Calculated properties

r2SCAN on r2SCAN+rVV10 geometries predicts that a surface Rh atom (bonded to 9 Rh, and to O of the adsorbate; 0.1 Å above the adsorbate-free surface's top heavy atom; one of 2 alike) beside intact adsorbed acetylacetone (enol) on clean Rh(111) surface (adsorbed at a surface density of 1.01 × 10¹⁴ per cm²) has a ground-state Bader charge of Rh of 0.09 e, a Bader atomic charge q(Rh) in the core-hole final state, hole charge counted of -0.03 e and a max–min spread in initial-state Rh 3d5/2 chemical shifts among like atoms of 0.21 eV.